DFT results

With DFT-r2SCAN, we obtain for rhombohedral Sc₂TlP [R-3m, No. 166] a reflectance at 450 nm of 44 %, a reflectance at 550 nm of 45 %, a reflectance at 633 nm of 49 % and a reflectance at 650 nm of 49 %.